Calculated properties

HSE06 hybrid DFT predicts that Bi replacing Te (next to 1 In and 2 Sc) in monoclinic InScTe3 [No. 9] (1-in-18 replacement) has a theoretical maximum gap around the Fermi energy of 0.457 eV and a theoretical gap between the highest occupied and lowest unoccupied levels of 0.000 eV.
r2SCAN meta-GGA predicts that RuCo5Al6 [C2/m] has a lattice constant a of 4.034 Å, a b of 12.11 Å and a cell length c of 5.715 Å.
DFT (PBEsol) predicts that the orthorhombic W2Nb(100) surface [No. 65] (4.8 Å thick layer) has a DOS near EF (about ±0.2 eV) of 1.143 states/eV per atom.
DFT (PBEsol) gives Ca4Pt2Pd [R-3m] an elastic stiffness coefficient c33 of 87.07 GPa, an elastic stiffness coefficient c44 of 30.08 GPa, a VRH Poisson's ratio of 0.306, an isotropic aggregate VP of 3.717 km/s, a transverse wave speed cT in a polycrystalline solid of 1.966 km/s and a Debye temperature (elastic) of 229.4 K.
HSE06 hybrid DFT predicts that a neutral O monovacancy (next to 1 Cr and 2 Sc) in orthorhombic CrIrSc2O8 [No. 65] (24-atom supercell, referenced to the pure elements) (remark: doubtful: it includes the strain energy of another functional's geometry) has a defect formation enthalpy ΔHf of 1.1 eV.
DFT (PBEsol) predicts that Si replacing Co in C15 Co2Nb [No. 227] (1-in-16 replacement) has a DOS near EF (about ±0.4 eV) of 1.416 states/eV per atom.
BEEF-vdW gives rhombohedral Ru3VTe6 [No. 148] an atomic volume of 23 Å³/atom.
r2SCAN meta-GGA predicts that a neutral Ni vacancy in Nb3Ni2 [I4/mmm] (25-atom cell) has an avg. 1NN radial relaxation around the defect (+ outward, − inward) of 0.003 Å and a maximum host-atom displacement of 0.099 Å.